Simulation summary

We ran DFT-r2SCAN on Ac(OH)3 [P63/m] and found that its electron density of states mass is 0.50 m_e, its effective density of conduction states at 300 K is 9e+18 per cm³, its distance to the next conduction band is 2.29 eV, its hole mass is 1.3 m_e, its hole density of states mass is 1.5 m_e and its effective density of valence states at 300 K is 4.5e+19 per cm³. When CsAcGeS4 [P21/m] is calculated with r2SCAN+rVV10, the electron density of states mass is 0.89 m_e, the effective density of conduction states at 300 K is 2.1e+19 per cm³, the distance to the next conduction band is 0.34 eV, the hole mass is 0.79 m_e, the hole density of states mass is 2.3 m_e and the effective density of valence states at 300 K is 8.9e+19 per cm³. We ran r2SCAN+rVV10 on UTlSe2Cl [#11] and found that its electron density of states mass is 7.9 m_e, its effective density of conduction states at 300 K is 5.6e+20 per cm³, its distance to the next conduction band of its spin is 0.00 eV, its hole mass is 2.7 m_e, its hole density of states mass is 5.6 m_e and its effective density of valence states at 300 K is 3.3e+20 per cm³. When Fe2OBr2 [#70] is calculated with r2SCAN+U, the electron density of states mass is 2.6 m_e, the effective density of conduction states at 300 K is 1e+20 per cm³, the distance to the next conduction band of its spin is 0.12 eV, the hole mass is 1.7 m_e, the hole density of states mass is 2.5 m_e and the effective density of valence states at 300 K is 9.8e+19 per cm³. We ran r2SCAN+rVV10 on GaIn2YBr6 [#146] and found that its electron density of states mass is 4.5 m_e, its effective density of conduction states at 300 K is 2.4e+20 per cm³, its distance to the next conduction band is 0.35 eV, its hole mass is 0.97 m_e, its hole density of states mass is 1.1 m_e and its effective density of valence states at 300 K is 3e+19 per cm³. We ran r2SCAN+rVV10 on VRb2Te2S [#2] and found that its electron density of states mass is 3.2 m_e, its effective density of conduction states at 300 K is 1.4e+20 per cm³, its distance to the next conduction band is 0.33 eV, its hole mass is 11 m_e, its hole density of states mass is 10 m_e and its effective density of valence states at 300 K is 8.3e+20 per cm³. We ran r2SCAN+rVV10 on C5H4ClNO3S [#14] and found that its electron density of states mass is 2.4 m_e, its effective density of conduction states at 300 K is 9.1e+19 per cm³, its distance to the next conduction band is 0.00 eV, its hole mass is 25 m_e, its hole density of states mass is 19 m_e and its effective density of valence states at 300 K is 2e+21 per cm³. When glycine silver nitrate [#4] is calculated with r2SCAN+rVV10, the electron density of states mass is 2.4 m_e, the effective density of conduction states at 300 K is 9.4e+19 per cm³, the distance to the next conduction band is 0.00 eV, the hole mass is 3.2 m_e, the hole density of states mass is 6.0 m_e and the effective density of valence states at 300 K is 3.7e+20 per cm³.